Compound & System & Functional & Carbon 2p content of the orbital vacated by vertical electron removal [%] & Gallium 4p content of the orbital vacated by vertical electron removal [%] & Gallium 4s content of the orbital vacated by vertical electron removal [%] & Hydrogen 1s content of the orbital vacated by vertical electron removal [%] & Ionized-orbital character not attributable to occupied free-atom shells (vertical ionization) [%] & Root-mean-square radius of the orbital emptied on vertical ionisation [Å] \\
\hline
gaseous Ga(iPr) & name: isopropylgallium & ωB97M-V//ωB97X-D3(BJ) & 39 & 27 & 18 & 8 & 5 & 2.0 \\